According to DFT-PBE, a neutral In interstitial in InGaPAs (R3m) (28-atom cell, from the pure elements) (remark: doubtful: it includes the strain energy of another functional's geometry) has a formation energy of 3.10 eV.